Computed values

Q: What does r2SCAN give for orthorhombic Nb3Ti2B6 (Cmmm)?
A: The real part of the relative permittivity at 633 nm is 2.8 and the imaginary part of the dielectric function at 633 nm is 19.

Task: estimate the r2SCAN result for tetragonal PtLa2CaBa (P4/mmm).
Answer: real part of the relative permittivity at 633 nm -4.0 and imaginary part of the dielectric function at 633 nm 15

Task: estimate the r2SCAN result for Zr8C3ON4 (R-3m).
Answer: real part of the relative permittivity at 633 nm -8.3 and imaginary part of the dielectric function at 633 nm 5.0

Task: estimate the r2SCAN result for orthorhombic Ru5Ta (Cmmm).
Answer: real part of the relative permittivity at 633 nm -6.0 and imaginary part of the dielectric function at 633 nm 40

Q: What does r2SCAN give for Pd4Zn8In (Pmm2)?
A: The real part of the relative permittivity at 633 nm is -12 and the imaginary part of the dielectric function at 633 nm is 12.

Q: What does r2SCAN+U give for tetragonal CrIn2F4 (I4/mmm)?
A: The real part of the relative permittivity at 633 nm is 2.9 and the imaginary part of the dielectric function at 633 nm is 0.86.

Task: estimate the r2SCAN result for tetragonal RhBa4O6 (I4/mmm).
Answer: real part of the relative permittivity at 633 nm 3.4 and imaginary part of the dielectric function at 633 nm 2.5

Task: estimate the r2SCAN result for hexagonal Rh (P63/mmc).
Answer: real part of the relative permittivity at 633 nm -33 and imaginary part of the dielectric function at 633 nm 34

Q: What does r2SCAN give for orthorhombic Al3Ga3Mg2 (Pmmm)?
A: The real part of the relative permittivity at 633 nm is -43 and the imaginary part of the dielectric function at 633 nm is 32.

Task: estimate the r2SCAN result for tetragonal Ga4AuCu3La2 (P-4m2).
Answer: real part of the relative permittivity at 633 nm -5.9 and imaginary part of the dielectric function at 633 nm 17

Task: estimate the r2SCAN result for cubic Mo2VNb (Fm-3m).
Answer: real part of the relative permittivity at 633 nm -0.19 and imaginary part of the dielectric function at 633 nm 28

Q: What does r2SCAN give for rhombohedral Re13Ce8B12 (R-3m)?
A: The real part of the relative permittivity at 633 nm is 4.0 and the imaginary part of the dielectric function at 633 nm is 27.

Task: estimate the r2SCAN result for ZrTi3Ni12 (P4/mmm).
Answer: real part of the relative permittivity at 633 nm 0.05 and imaginary part of the dielectric function at 633 nm 58

Task: estimate the r2SCAN result for Zr5AgSb3 (P63/mcm).
Answer: real part of the relative permittivity at 633 nm 1.8 and imaginary part of the dielectric function at 633 nm 20

Task: estimate the r2SCAN result for rhombohedral Ir6Ta7 (R-3m).
Answer: real part of the relative permittivity at 633 nm 7.2 and imaginary part of the dielectric function at 633 nm 26

Task: estimate the r2SCAN result for hexagonal Zn3PtRh2Mg3 (P-62m).
Answer: real part of the relative permittivity at 633 nm -4.1 and imaginary part of the dielectric function at 633 nm 15

Task: estimate the r2SCAN result for cubic Zn4MgGe (F-43m).
Answer: real part of the relative permittivity at 633 nm -37 and imaginary part of the dielectric function at 633 nm 30

Q: What does r2SCAN give for tetragonal SnAlPt2Ca (P4/nmm)?
A: The real part of the relative permittivity at 633 nm is -11 and the imaginary part of the dielectric function at 633 nm is 11.

Task: estimate the r2SCAN result for rhombohedral Sn2InK6 (R-3m).
Answer: real part of the relative permittivity at 633 nm 2.8 and imaginary part of the dielectric function at 633 nm 6.3

Q: What does r2SCAN+rVV10 give for monoclinic Au4Ba3Sb2 (C2/m)?
A: The real part of the relative permittivity at 633 nm is 7.7 and the imaginary part of the dielectric function at 633 nm is 13.

Q: What does r2SCAN give for orthorhombic Au3PdSr2 (Pmm2)?
A: The real part of the relative permittivity at 633 nm is 0.73 and the imaginary part of the dielectric function at 633 nm is 9.2.

Q: What does r2SCAN give for orthorhombic GaMg6Ca (Amm2)?
A: The real part of the relative permittivity at 633 nm is -26 and the imaginary part of the dielectric function at 633 nm is 14.

Q: What does r2SCAN give for hexagonal RhMg6Sb2 (P-62m)?
A: The real part of the relative permittivity at 633 nm is -0.40 and the imaginary part of the dielectric function at 633 nm is 15.

Q: What does r2SCAN+rVV10 give for TiTeSe (P2/m)?
A: The real part of the relative permittivity at 633 nm is 3.4 and the imaginary part of the dielectric function at 633 nm is 9.6.

Q: What does r2SCAN give for hexagonal GaIrTh (P-62m)?
A: The real part of the relative permittivity at 633 nm is 2.1 and the imaginary part of the dielectric function at 633 nm is 20.

Q: What does r2SCAN give for monoclinic Au4AgCu (C2/m)?
A: The real part of the relative permittivity at 633 nm is -10 and the imaginary part of the dielectric function at 633 nm is 4.2.

Q: What does r2SCAN give for tetragonal In2Sc (I41/amd)?
A: The real part of the relative permittivity at 633 nm is -7.0 and the imaginary part of the dielectric function at 633 nm is 26.

Q: What does r2SCAN give for Y3In2Al (P4/mmm)?
A: The real part of the relative permittivity at 633 nm is -4.7 and the imaginary part of the dielectric function at 633 nm is 27.

Task: estimate the r2SCAN result for hexagonal CuPrSi (P63/mmc).
Answer: real part of the relative permittivity at 633 nm -1.2 and imaginary part of the dielectric function at 633 nm 9.3

Task: estimate the r2SCAN result for tetragonal AlGa5Y2 (I4/mmm).
Answer: real part of the relative permittivity at 633 nm -12 and imaginary part of the dielectric function at 633 nm 36

Q: What does r2SCAN give for monoclinic PtLa2Si (P21/m)?
A: The real part of the relative permittivity at 633 nm is 0.08 and the imaginary part of the dielectric function at 633 nm is 16.

Task: estimate the r2SCAN result for triclinic Ga3Zn2Ag3 (P-1).
Answer: real part of the relative permittivity at 633 nm -21 and imaginary part of the dielectric function at 633 nm 22